Q: What does LDA give for a (101̄1)-oriented Ca₂SF₂ surface (P3̄m1) (9.0 Å film) (remark: doubtful: it includes the strain energy of another functional's geometry)?
A: The surface energy is 1.28 J/m².

Q: What does AM05 give for the Hf(Sc) defect in ScNiZn₄ (Pmma) (1 in 4)?
A: The density of states within about 0.4 eV of the Fermi level is 0.480 states/eV per atom.